DFT-PBEsol gives HfMnO4 (space group P21/c) a total magnetic moment per atom of 0.00 Bohr magnetons per atom.

DFT-r2SCAN gives Mo1 Re1 Ta2 (space group Fm-3m) (remark: doubtful) a bulk modulus B0 of 273 GPa.

DFT-PBEsol gives Co6CuAg (space group Pmm2) (at 10 GPa) a total magnetic moment per atom of 1.23 Bohr magnetons per atom.

SevenNet-0 (machine-learned potential) predicts that Cu2HfTe3 (space group C2/m) (-3.6% uniaxial strain along [100]) has an E_strained − E_unstrained of 4.646 meV per atom and a uniaxial stress (+ tensile, − compressive) of -1.604 GPa.